Simulation summary

crystal	space group	system	method	remark	principal ²⁹Si hyperfine value (smallest in size) [MHz]	principal ²⁹Si hyperfine value (middle in size) [MHz]	principal ²⁹Si hyperfine value (largest in size) [MHz]
4H-carborundum	-	Si monovacancy, 4H polytype, charge -1, spin 3/2, on the hexagonal site of Si, about C3v symmetry, nucleus: Si with 4 C at 1.84 to 1.90 Å, 1.84 Å from the atom with the most spin, mean of 3 alike	HSE06	the isotropic part lacks core polarization	7.85	8.14	8.42
Si (elemental silicon)	-	Re in an interstitial position, charge -1, spin 1, about Td symmetry, nucleus: Si with 4 Si at 2.35 to 2.36 Å, 5.94 Å from the atom with the most spin, mean of 12 alike	HSE06	sensitive to the k-mesh; the isotropic part lacks core polarization	-7.34	-7.68	-8.65
β-trisilicon tetranitride	-	As replacing Si, charge -2, spin 1/2, about C1 symmetry, nucleus: Si with 4 N at 1.64 to 1.78 Å, 3.54 Å from the atom with the most spin	HSE06	this charge is never the stable one; the isotropic part lacks core polarization	0.27	5.25	6.21
Si2N2O	Cmc21	vacancy of Si, charge +1, spin 1/2, about C1 symmetry, nucleus: Si with 1 O at 1.62 Å and 3 N at 1.72 to 1.73 Å, 3.42 Å from the atom with the most spin	HSE06	the state is in doubt; the isotropic part lacks core polarization	6.66	7.22	7.74
α-quartz silicon(IV) oxide	-	vacancy–Zr complex (V(O)–Zr(Si)), charge -1, spin 1/2, about C1 symmetry, nucleus: Si with 3 O at 1.68 Å, 2.66 Å from the atom with the most spin	HSE06	the isotropic part lacks core polarization	66.1	81.2	89.7
zinc-blende GeSi	-	Si monovacancy, an ordered alloy, charge -1, spin 3/2, about Td symmetry, nucleus: Si with 4 Ge at 2.40 to 2.41 Å, 4.76 Å from the atom with the most spin, mean of 12 alike	HSE06	the isotropic part lacks core polarization	0.80	1.05	1.15